DFT results

Within DFT (r2SCAN), BaNi2Ir (space group R3m) is found to have a volume of 21 Å³/atom.
C10H10Cu3N4O12 (space group P21/c) was studied in r2SCAN+rVV10, where its volume equals 9 Å³/atom.
AcPdScTe3 (space group P21/m) was studied in r2SCAN+rVV10, where its volume equals 28 Å³/atom.
CmIr2 (space group Fd-3m) was studied in DFT (r2SCAN), where its volume equals 18 Å³/atom.
Sc4CoBi (space group C2/c) was studied in DFT (r2SCAN), where its volume equals 23 Å³/atom.
kagome Fe3Sn2 (space group R-3m) was studied in DFT (r2SCAN), where its volume equals 16 Å³/atom.
Fe2RuSi (space group F-43m) was studied in DFT (r2SCAN), where its volume equals 12 Å³/atom.
Within r2SCAN+U, AuCr(SO4)2 (space group C2/m) is found to have a volume of 14 Å³/atom.
Within DFT (r2SCAN), Co3Pt (space group I4/mmm) is found to have a volume of 12 Å³/atom.
Within DFT (r2SCAN), BaLaRu2Ge2 (space group P4mm) is found to have a volume of 25 Å³/atom.
Pd2Pt2Cu (space group R-3m) was studied in DFT (r2SCAN), where its volume equals 15 Å³/atom.
Within DFT (r2SCAN), Ca4Ag5Au2 (space group P2/m) is found to have a volume of 24 Å³/atom.
Within DFT (r2SCAN), KTl (space group Cmce) is found to have a volume of 40 Å³/atom.
Within r2SCAN+rVV10, Na3TcBr8 (space group C222) is found to have a volume of 29 Å³/atom.
Ti8ZnSb2 (space group C2/m) was studied in DFT (r2SCAN), where its volume equals 18 Å³/atom.
Within r2SCAN+rVV10, BaCeS3 (space group Pnma) is found to have a volume of 28 Å³/atom.
Within DFT (r2SCAN), Mg2In3Ga4 (space group P-1) is found to have a volume of 22 Å³/atom.
TlBa2OsO6 (space group C2/m) was studied in DFT (r2SCAN), where its volume equals 17 Å³/atom.
C14H13BrO3 (space group P-1) was studied in r2SCAN+rVV10, where its volume equals 10 Å³/atom.
Within DFT (r2SCAN), NiBiAs (space group Pmn21) is found to have a volume of 20 Å³/atom.
Within DFT (r2SCAN), CoNi4 (space group I4/m) is found to have a volume of 11 Å³/atom.
KNaMoBr6 (space group P-31c) was studied in r2SCAN+U+rVV10, where its volume equals 33 Å³/atom.
Within DFT (r2SCAN), MoCrCo (space group Imma) is found to have a volume of 12 Å³/atom.
Ca2NiAsO6 (space group P21/m) was studied in r2SCAN+U, where its volume equals 11 Å³/atom.